Computed values

Co-for-Cu substitution at the coincidence-site-lattice interface of θ-CuAl2(001) (Al-terminated) and TaN(0001) (WC-type, N-terminated) (one solute atom per 1.08 nm², matched at 3:15 surface cells, rotated by 15°, TaN strained by 0.1% and -3.7%) was studied in r2SCAN (remark: not checked against measurements; an idealized interface, with no sites tried inside the TaN; the fracture surfaces are metastable; the conductor would break within itself first), where its surface segregation energy of a substitutional solute from bulk CuAl2 onto the CuAl2 fracture surface (< 0 when bound) equals -0.09 eV.